When D019 V₃Sn is calculated with GGA-PBE, the near-Fermi-level density of states (DOS, window half-width ≈ 0.2 eV) is 1.335 states/eV per atom.
We ran r²SCAN on W₃Ta₅ (Cmm2) and found that its near-Fermi-level density of states (DOS, window half-width ≈ 0.2 eV) is 0.841 states/eV per atom.